{"compound": "elementary step CH3CH2OH* ⟶ CH3CHOH* + H* on a Ru(0001) surface precovered with 2,3-dimethylbutadiene at 1.3 nm⁻²", "system": "1.59 nm² cell, dmbd: 2,3-dimethylbutadiene", "method": "optB88-vdW//rev-vdW-DF2", "remark": "the same calculation in rev-vdW-DF2 missed its lab check on clean surfaces' barriers; any barrier to entering the layer is left out", "transition-state energy relative to the gas-phase reactant [eV]": 0.04}
{"compound": "SiH4* → SiH3* + H* on Mo(110) precovered with 6.2 I/nm²", "system": "1.12 nm² cell", "method": "r2SCAN+rVV10//rev-vdW-DF2", "remark": "the same calculation in rev-vdW-DF2 missed its lab check on clean surfaces' barriers; any barrier to entering the layer is left out; the saddle is mainly another motion than the bond's breaking", "transition-state energy relative to the gas-phase reactant [eV]": -0.15}
{"compound": "reaction Ir(EtCp)(chd)* → Ir(cyclo[C(CHCH3)CHCHCHCH])(chd)* + H* on Ir(211) precovered with 1.6 (EtCp) per nm²", "system": "1.82 nm² cell, chd: 1,3-cyclohexadiene", "method": "optB88-vdW//rev-vdW-DF2", "remark": "the same calculation in rev-vdW-DF2 missed its lab check on clean surfaces' barriers", "transition-state energy relative to the gas-phase reactant [eV]": -1.97}
{"compound": "elementary step SiH2I2* → SiHI2* + H* on the Pt-precovered (17.7 per nm²) Si-terminated PtSi(011) surface, axes b < a < c", "system": "1.58 nm² cell", "method": "optB88-vdW//rev-vdW-DF2", "remark": "the same calculation in rev-vdW-DF2 missed its lab check on clean surfaces' barriers; the saddle is mainly another motion than the bond's breaking", "transition-state energy relative to the gas-phase reactant [eV]": -1.39, "change in apparent activation energy relative to the clean surface, both measured from the gas phase [eV]": -1.19}
{"compound": "HCOOH* dissociation into COOH* + H* on the Rh(111) surface at an acac coverage of 1.9 nm⁻²", "system": "1.57 nm² cell, acac: acetylacetonate", "method": "RPBE//rev-vdW-DF2", "remark": "any barrier to entering the layer is left out", "transition-state energy relative to the gas-phase reactant [eV]": 0.78}